Within PBEsol, Ba1 Nb1 O8 P2 (space group No. 12) (+0.75% uniaxial deformation along [100]) is found to have a lowest optical phonon at the zone centre (negative if imaginary) of 49.68 cm⁻¹.
Within HSE06, Ba2 La1 S6 Ta1 (space group No. 148) is found to have a lowest optical phonon at the zone centre (negative if imaginary) of 46.81 cm⁻¹.
Within PBEsol, Si4C3Ge (space group Pmm2) (at 12 GPa) is found to have a lowest optical phonon at the zone centre (negative if imaginary) of 135.9 cm⁻¹.
Within LDA, Se1 Sn1 Te1 (space group No. 164) (ε_biax = -1.5% in the (0001) plane) (remark: doubtful: it relaxed to a cell whose proportions differ from the given one's by over 8%) is found to have a lowest optical phonon at the zone centre (negative if imaginary) of 25.61 cm⁻¹.
Cr3Rh (space group Pm-3m) was studied in r²SCAN, where its lowest optical phonon at the zone centre (negative if imaginary) equals 159.6 cm⁻¹.
Al2 N1 P1 (space group No. 115) was studied in PET-OMAD-S (machine-learned potential), where its lowest optical phonon at the zone centre (negative if imaginary) equals 210.7 cm⁻¹.
Within HISS+SOC, Ba1 Br1 Cl1 H1 (space group No. 6) (pressurized to 1 GPa) is found to have a lowest optical phonon at the zone centre (negative if imaginary) of 49.92 cm⁻¹.
Within rVV10, Ga6 S1 Se5 (space group No. 156) (uniaxial ε_[11̄00] = +2.4%, ε_⊥ = 0) is found to have a lowest optical phonon at the zone centre (negative if imaginary) of 15.51 cm⁻¹.